1. LuGeTe3 [P-31m, No. 162]: r2SCAN+D3(BJ) ΔE_f -0.83 eV/atom
2. Ga3PAsSb [Cm]: PET-OMat-S (machine-learned potential) ΔE_f -0.27 eV/atom
3. AgCuZnSiSe4 [I-4, No. 82]: AM05 ΔE_f -0.35 eV/atom
4. TiTa2C3 [Immm, No. 71]: HSE ΔE_f -0.90 eV/atom
5. Sr2Sn [Fm-3m]: r²SCAN ΔE_f -0.74 eV/atom
6. Cd4S2SeTe [C2/m, No. 12]: HSE ΔE_f -0.54 eV/atom
7. Mg3Cu2In [P4/mmm, No. 123]: r²SCAN ΔE_f -0.08 eV/atom
8. ordered In0.25Al0.75P [P3m1, No. 156]: HSE ΔE_f -0.61 eV/atom
9. TaAsO5 [P4/n]: r2SCAN+D3(BJ)-ATM ΔE_f -2.23 eV/atom
10. Pd5CdP [P4/mmm]: r²SCAN ΔE_f -0.50 eV/atom
11. MgNb2O5 [Cmcm, No. 63]: optB88-vdW (remark: doubtful: it includes the strain energy of another functional's geometry) ΔE_f -2.73 eV/atom
12. Mo3In [Pm-3n, No. 223]: PET-OMat-S (machine-learned potential) ΔE_f 0.21 eV/atom
13. Y2GaC [R-3m]: r2SCAN+SOC ΔE_f -0.51 eV/atom
14. ScGa2AlO6 [C2/m, No. 12]: HSE ΔE_f -2.56 eV/atom
15. CaAlIn [I4/mmm, No. 139]: DFT-LDA ΔE_f -0.35 eV/atom
16. Ti5Rh [P4/mmm]: r²SCAN ΔE_f -0.29 eV/atom